r²SCAN run on monoclinic SrAg2GeSe2S2 in #5 finished: rms displacement at 298 K (S, a) = 0.121 Å, rms displacement at 298 K (S, b) = 0.130 Å, rms displacement at 298 K (S, c) = 0.117 Å